PBEsol+D3(BJ) predicts that hcp Cd (at 6 GPa) has a lowest optical phonon at the zone centre (negative if imaginary) of 59.09 cm⁻¹. In the lab, Ta2O5 (phase not stated) shows an electronic permittivity of 4.84 (from refractive index squared) and a refractive index of 2.27 (at 488 nm). DFT-PBE predicts that Ta₂O₅ (Cmmm) has a lowest optical phonon at the zone centre (negative if imaginary) of -27.69 cm⁻¹, a mean electronic relative permittivity of 5.435 and a long-wavelength refractive index (mean over directions) of 2.331.